Au2In3Ag in R3m by PBEsol => ΔHf -0.17 eV per atom
ZrTaSe4 in C2/m by HSE06+D3(BJ) => density of states within about 0.4 eV of the Fermi energy 0.279 states/eV per atom
AlB2-type ZrB2, [11-20], [1-100] shear strain component = +6.75% by SOGGA (remark: without LO-TO splitting) => highest-frequency Γ mode without LO–TO splitting 881 cm-1
In2PtAg in P4/mmm by SevenNet-l3i5 (machine-learned potential) (remark: doubtful: it relaxed to a cell whose proportions differ from the given one's by over 8%) => ΔHf -0.20 eV per atom